Calculated properties

1. amorphous GeO2, reaction Ge-O + HF → Ge-F + H-O of one molecule with one Ge-O bond, at one 1.76 Å bond picked as typical, with the attacked Ge bonded to O at 1.75, O at 1.76, O at 1.77 and O at 1.77 Å, and the leaving O to 2 Ge at an angle of 126° to the bond, at the transition state: r²SCAN+rVV10 (remark: a learned potential made the glass; the attacked bond doesn't fully break) q_Bader(attacked Ge) 2.51 e, leaving O Bader charge -1.25 e, atoms-in-molecules (AIM) net charge of the molecule's fluorine -0.74 e, Bader charge of the transferred hydrogen 0.67 e